r2SCAN meta-GGA predicts that an O atom (bonded to 2 Ga and 2 Zn; to 1 Ga and 3 Zn without the defect; 1.65 Å from the defect) at an O vacancy holding one H (charge -1; as H on metal; the missing O was bonded to 1 Ga and 3 Zn; nearest metals Ga at 1.6 Å, Zn at 1.6 Å, Ga at 2.0 Å, Ga at 3.2 Å and Ga at 3.3 Å) in amorphous In-Ga-Zn-O (In:Ga:Zn = 1:3:2) (remark: such values missed their lab check; a learned potential made the glass; it may ionize in a larger cell; metals trap two of the electrons, and in HSE06 such forms are almost never as stable as charge +1; the sign means little, as η is near 1) has a ¹⁷O quadrupole coupling constant (C_Q) of 2.73 MHz and an asymmetry parameter η of the electric field gradient tensor of 0.92.